Computed values

- W4AlSe8 [F-43m]: DFT (LDA) density of electronic states g(E) within roughly 0.4 eV on either side of the Fermi level 0.566 states/eV per atom
- Pt4Ta4Si3Ge [Pm]: DFT (r2SCAN) average bond length from Si to its 9 closest atoms 2.603 Å, average bond length from Ge to its 9 closest atoms 2.646 Å
- Sn5Si2Ge7 [R3m], neutral Sn vacancy (site 5 of 5), 42-atom cell: GAM (remark: doubtful: a label or description may not fit the structure that was computed) density of electronic states g(E) within roughly 0.4 eV on either side of the Fermi level 0.201 states/eV per atom
- Al4Mo(100) [I4/m], 13.1 Å film: TM work function Φ 4.6 eV
- PdNb, (100)-oriented film, about 9 Å thick (on the ordered crystal's own axes): DFT (LDA) density of electronic states g(E) within roughly 0.2 eV on either side of the Fermi level 1.043 states/eV per atom
- MgYRh2SnSi [C2/m]: DFT (LDA) density of electronic states g(E) within roughly 0.4 eV on either side of the Fermi level 0.479 states/eV per atom
- CoLaBN(100) [P4/nmm], 5.5 Å film: hybrid DFT (HSE06) calculated VBM–CBM gap 0.0 eV
- Cu2SrSe2(11-20) [P-3m1], 8.2 Å film: r2SCAN+D3(BJ) EA 2.4 eV
- Cd2GeAs4 [Pnma], molybdenum atom occupying a cadmium lattice site (Mo_Cd), 1 in 8: DFT (r2SCAN) unit-cell parameter a 6.986 Å, cell parameter along the b axis 7.479 Å, cell parameter along the c axis 12.80 Å, ⟨d⟩ from the doped site to its 4 NNs 2.583 Å, change in average atomic volume -3.911 %
- Cu2AgNi(11-20) [R3m], 5.2 Å film: EAM (force field) specific surface energy 1.4 J m⁻²
- Mg3La, (0001) film, about 8 Å thick: SCAN+rVV10 work function Φ 3.3 eV
- Ga3InN2As2 [Cmm2]: DFT (r2SCAN) unit-cell parameter a 7.258 Å, cell parameter along the b axis 7.443 Å, cell parameter along the c axis 5.204 Å
- RuZr4 [I4/m]: hybrid DFT (HSE06) density of electronic states g(E) within roughly 0.2 eV on either side of the Fermi level 0.874 states/eV per atom
- Ag2Ti(10-11) [P6/mmm], 4.5 Å film: hybrid DFT (HSE06) work function Φ 4.1 eV
- PdPt2Sb2 [R-3m], (11-20) surface, 8.0 Å film: DFT (PBEsol) work function Φ 4.8 eV
- NbK2Cl6 [P-3m1]: DFT (r2SCAN) density of electronic states g(E) within roughly 0.4 eV on either side of the Fermi level 0.744 states/eV per atom
- NiPt3Ag5 [Imm2]: DFT (r2SCAN) density of electronic states g(E) within roughly 0.4 eV on either side of the Fermi level 0.787 states/eV per atom, ΔE_mix vs. I4/mmm Ni4Ag5 and I4/mmm Pt4Ag5 -13.20 meV per atom
- PdMoV2(110) [P4/mmm], 4.3 Å film: HSE12s+SOC work function Φ 4.3 eV
- SnCu2Sc2(101) [P4/mbm], 9.3 Å film: HSE12s density of electronic states g(E) within roughly 0.2 eV on either side of the Fermi level 0.488 states/eV per atom
- ZrAuIn [P63/mmc], (11-20) surface, 9.6 Å film: DFT (PBEsol) specific surface energy 1.3 J m⁻²
- CrTi2Zr2N5 [R3m], neutral zirconium vacancy (V_Zr) (site 1 of 2), 40-atom cell: DFT (r2SCAN) average outward displacement of the defect's nearest neighbors 0.059 Å, largest atomic shift in the host crystal 0.094 Å
- K3H2F [Immm]: DFT (PBEsol) calculated direct band gap 3.897 eV
- InAt3 [C2/m]: HSE06+D3 avg. interlayer spacing 7.234 Å
- ordered Ba0.8Ca0.2Te [R-3m]: DFT (PBEsol) harmonic average of the effective mass of holes over crystal directions 0.417 mₑ, modulus of rigidity (Hill average) 18.56 GPa, Hill-averaged Young's modulus 47.00 GPa, elastic tensor component C11 56.04 GPa, elastic tensor component C12 18.31 GPa
- BiTlNaCs [R3m], selenium atom occupying a bismuth lattice site (Se_Bi), 1 in 8: r2SCAN+D3(BJ)-ATM net spin magnetic moment per cell 1 μ_B, maximum site-projected spin moment 0.115 μ_B
- NiCuAl3 [R3m], (11-20) surface, 5.5 Å film: SevenNet-0 (machine-learned potential) specific surface energy 1.2 J m⁻²
- FeW2Ta3 [P4/mmm]: DFT (PBEsol) density of electronic states g(E) within roughly 0.4 eV on either side of the Fermi level 0.667 states/eV per atom, spin polarization P close to the Fermi level 16.43 %, maximum site-projected spin moment 0.904 μ_B
- InSiTe3, free-standing 2D crystal: hybrid DFT (HSE06) calculated largest gap near EF 1.526 eV, calculated gap between the highest occupied and lowest unoccupied levels 1.526 eV
- ordered W2.5Mo0.5Ni [P-4m2]: revTPSS calculated VBM–CBM gap 0.0 eV
- Ga2In2N3As(11-20) [P3m1], 7.1 Å film: DFT (r2SCAN) EA 4.5 eV
- NbTiK2O6 [P4mm], manganese atom occupying a titanium lattice site (Mn_Ti), 1 in 4: DFT (r2SCAN) unit-cell parameter a 3.781 Å, cell parameter along the c axis 10.02 Å, ⟨d⟩ from the doped site to its 6 NNs 2.023 Å, change in average atomic volume 13.53 %
- 6H-BaRuO3 [P63/mmc], K substituting for Ba (site 1 of 2), 1 in 6: SevenNet-0 (machine-learned potential) substitutional energy 2.7 eV